DFT results

* rhombohedral MgCd3S2Se2 in R3m: PET-MAD-S 1.6 (machine-learned potential) formation energy -0.9 eV/atom